Computed values

Crystal  Space group  Method  Result
monoclinic PaLa$_2$Rb$_2$Se$_6$  C2/m  r²SCAN+rVV10  mean Rb Bader volume 29.9 Å³; mean La Bader volume 22.4 Å³; mean Pa Bader volume 21.6 Å³; mean Se Bader volume 41.1 Å³
Na3HoCl6  P2_1/c, monoclinic  r²SCAN+rVV10  bulk modulus 25 GPa
antifluorite Mg$_2$C  -  DFT (r2SCAN)  ratio of bulk to shear moduli (K/G) 1.11; longitudinal speed of sound 9.26 km s⁻¹; v$_t$ 5.93 km s⁻¹; average speed of sound 6.51 km s⁻¹; characteristic Debye temperature Θ 818 K; minimum lattice thermal conductivity 2.1 W/(m·K)
AgAu3Sn  Cmcm  DFT (r2SCAN)  V$_{zz}$(Ag) -1.41 ×10²¹ V/m²; η of the EFG at Ag 0.74; V$_{zz}$(Sn) -7.31 ×10²¹ V/m²; η of the EFG at Sn 0.06
Li3PtSc3O8  R-3m  DFT (r2SCAN)  E_above_hull 58 meV per atom; cohesive energy 5.71 eV/atom; density 4.95 g/cc; spin-orbit-corrected formation energy per atom -2.697 eV/atom
monoclinic SnPd$_8$Ge$_2$  C2/m  hybrid DFT (HSE06)  calculated VBM–CBM gap 0.0 eV
orthorhombic Al$_5$Mg  Amm2  DFT (r2SCAN)  Al 3p partial density of states at the Fermi level per eV per Al atom 0.28
tetragonal Ga$_2$Zn  I4/mmm  DFT (r2SCAN)  Zn 3d partial density of states at the Fermi level per eV per Zn atom 0.010; Ga 4s partial density of states at the Fermi level per eV per Ga atom 0.13; Ga 4p partial density of states at the Fermi level per eV per Ga atom 0.28
ScGaAl6  Cmmm  DFT (r2SCAN)  formation enthalpy -0.1 eV/atom
Rb3Sr2USe6  C2/m  r²SCAN+rVV10  n-type DOS effective mass 5.3 m0; effective density of states in the conduction band at 300 K 3.1e+20 cm^-3; energy separation to the next conduction band of the same spin 0.00 eV; valence band DOS mass 21 m0; N$_V$ (300 K) 2.4e+21 cm^-3; spacing between the uppermost valence band and the next one of like spin 0.19 eV
orthorhombic Pd$_2$CoTa  Amm2  DFT (r2SCAN)  maximum ρλ over the transport axes 50.1 ×10⁻¹⁶ Ω m²
Sc2FeSn2  C2/m  DFT (r2SCAN)  mean Bader charge on scandium atoms 1.47 e; mean Bader charge on iron atoms -0.41 e; mean Bader charge on tin atoms -1.27 e